{"compound": "ScTi₄In₅", "space_group": "P4/mmm", "system": "(110) surface, thickness t = 8.5 Å", "method": "r2SCAN", "surface energy [J/m2]": 1.1}
{"compound": "paratellurite (TeO₂)", "system": "(101) surface, thickness t = 4.1 Å", "method": "TM", "remark": "doubtful: it includes the strain energy of another functional's geometry", "surface energy [J/m2]": 0.4}
{"compound": "Ba2Sr7", "space_group": "P-3m1", "system": "(0001) surface, 12.3 Å film", "method": "r2SCAN", "surface energy [J/m2]": 0.4}
{"compound": "TiNbVIr", "space_group": "F4̄3m", "system": "(110) surface, thickness t = 13.1 Å", "method": "HSE06", "remark": "doubtful: it includes the strain energy of another functional's geometry", "surface energy [J/m2]": 2.6}
{"compound": "RbAgO2", "space_group": "C2/c", "system": "(100) surface, 6.5 Å film", "method": "vdW-DF-C09", "remark": "doubtful: it includes the strain energy of another functional's geometry", "surface energy [J/m2]": 0.4}
{"compound": "V₃N₂", "space_group": "R3̄c", "system": "(0001) surface, thickness t = 4.7 Å", "method": "PBEsol", "surface energy [J/m2]": 3.0}
{"compound": "LaYCo₂", "space_group": "Amm2", "system": "(010) surface, thickness t = 6.0 Å", "method": "optB86b-vdW", "remark": "doubtful: it includes the strain energy of another functional's geometry", "surface energy [J/m2]": 1.6}
{"compound": "TiNi₂Cu", "space_group": "Pmmn", "system": "(001) surface, thickness t = 13.1 Å", "method": "PBEsol", "surface energy [J/m2]": 2.3}
{"compound": "Ga₂Al₃As₃Sb₂", "space_group": "Imm2", "system": "(100) surface, thickness t = 4.1 Å", "method": "MS-B86bl", "remark": "doubtful: it includes the strain energy of another functional's geometry", "surface energy [J/m2]": 0.5}
{"compound": "BaLaCuS₃", "space_group": "P2₁/m", "system": "(010) surface, thickness t = 8.1 Å", "method": "AM05", "remark": "doubtful: it includes the strain energy of another functional's geometry", "surface energy [J/m2]": 0.7}
{"compound": "V₂FePt₃", "space_group": "Cmmm", "system": "(010) surface, thickness t = 22.6 Å", "method": "PET-OMat-S (machine-learned potential)", "remark": "not the ground state", "surface energy [J/m2]": 2.4}
{"compound": "Ta₅Pt", "space_group": "C2/m", "system": "(100) surface, thickness t = 4.8 Å", "method": "MACE-MPA-0 (machine-learned potential)", "surface energy [J/m2]": 2.9}